First-principles data

The (010) surface of Al3AsBi3In (Cm, No. 8) (11.1 Å thick) was studied in HSE06, where its ionisation energy equals 4.73 eV.

Within PET-MAD-S 1.6 (machine-learned potential), Al4Cd2S3Se5 (Cm, No. 8) is found to have a Voigt–Reuss–Hill shear modulus of 30.65 GPa, a Hill-averaged Young's modulus of 81.25 GPa, an ω_max(Γ) of the simulation cell of 394.5 cm^-1, a mixing energy relative to CdAl2S4 and CdAl2Se4 in the I41/amd structure of 12.31 meV atom⁻¹, a VRH Poisson's ratio of 0.325 and an isotropic aggregate VP of 5.108 km s⁻¹.